Computed values

## B1 PbSe, N-on-Se substitution (NSe)
r2SCAN+rVV10 results
distance from the N atom to its nearest neighbour, Pb (charge -1): 2.32 Å
displacement of the N atom from the lattice site (charge -1): 0.37 Å